Calculated properties

## Mg3W–a-HfO2 interface
r²SCAN with HSE06 band edges results
remark: a learned potential made the glass; doubtful
Schottky barrier Φ_p: 4.577 eV